- Ti6C (P-31m), (0001) surface: r2SCAN specific surface energy 2.3 J m-2
- TiMoC2 (P63/mmc), (10-10) surface: r2SCAN specific surface energy 2.9 J m-2
- Pd5B(021) surface (P21/c, no. 14): r2SCAN specific surface energy 1.7 J m-2
- La3Ni2B2N3(112) surface (I4/mmm, no. 139), non-spin-polarized: r2SCAN specific surface energy 1.0 J m-2
- Sc2Fe3Al(0001) surface (P63/mmc, no. 194): r2SCAN specific surface energy 2.0 J m-2
- AgCdAlTe3(106) surface (I-42d, no. 122): r2SCAN+rVV10 specific surface energy 0.5 J m-2
- NaCaPt2Ge(110) surface (C2, no. 5): r2SCAN specific surface energy 1.0 J m-2
- HoHg3(10-10) surface (P63/mmc, no. 194): r2SCAN specific surface energy 0.6 J m-2
- LiGe3SbTe5(10-17) surface (R3m, no. 160): r2SCAN+rVV10 (remark: perhaps lowered by a distortion) specific surface energy 0.4 J m-2
- 10H-silicon carbide(10-10) surface (P3m1, no. 156): r2SCAN+rVV10 (remark: may be polar) specific surface energy 3.7 J m-2 [experiment: SiC (hexagonal, P63mc): mean surface energy 3 J/m²]
- In2Ru2O7(111) surface (Fd-3m, no. 227): r2SCAN (remark: may be polar) specific surface energy 1.3 J m-2
- Ti3Ru4Si(11-20) surface (R-3m, no. 166): r2SCAN specific surface energy 2.8 J m-2
- Sc5Ge3(10-12) surface (P63/mcm, no. 193): r2SCAN+rVV10 specific surface energy 1.5 J m-2
- Ba2PdCu (Pmmn), (001) surface, another cut: r2SCAN specific surface energy 0.3 J m-2
- Ti7Ta8SnC16(01-3) surface (P-1, no. 2): r2SCAN specific surface energy 1.6 J m-2
- ZrNb2Tc(015) surface (Immm, no. 71): r2SCAN specific surface energy 2.5 J m-2
- Ag16Sn7TcTe8S16 (Fmm2), (110) surface: r2SCAN+rVV10 (remark: perhaps lowered by a distortion) specific surface energy 0.5 J m-2
- Zr3Si(111) surface (P42/n, no. 86): PBEsol specific surface energy 2.0 J m-2
- ditantalum silicide(113) surface (Fddd, no. 70): r2SCAN specific surface energy 2.9 J m-2
- LaGaTeO6(10-10) surface (P-31c, no. 163): r2SCAN specific surface energy 1.1 J m-2
- CrHf15O32(010) surface (Cm, no. 8): r2SCAN specific surface energy 1.6 J m-2
- Na2Ni3O5(1-10) surface (P-1, no. 2): r2SCAN+U+rVV10 specific surface energy 1.1 J m-2
- Y2InN (P63/mmc), (0001) surface: r2SCAN specific surface energy 1.4 J m-2
- ScSbS3 (Pnma), (103) surface: r2SCAN+rVV10 specific surface energy 0.4 J m-2
- Gd8BiAl7O24(1-10) surface (P-1, no. 2): r2SCAN specific surface energy 1.2 J m-2
- Hg2GeSe4 (I-4), (001) surface: r2SCAN+rVV10 specific surface energy 0.4 J m-2
- NbF4 (I4/mmm), (102) surface: r2SCAN+rVV10 specific surface energy 0.4 J m-2
- Ti11O18(01-1) surface (P1, no. 1): r2SCAN specific surface energy 1.3 J m-2
- V20GaSi4C7(101) surface (Cmm2, no. 35): r2SCAN specific surface energy 2.8 J m-2
- Hf3IrCu2(10-13) surface (P-3m1, no. 164): r2SCAN specific surface energy 1.9 J m-2
- NdPd3S4 (Pm-3n), (110) surface: r2SCAN specific surface energy 0.9 J m-2
- BiTaO4 (P-1), (1-10) surface: r2SCAN specific surface energy 0.8 J m-2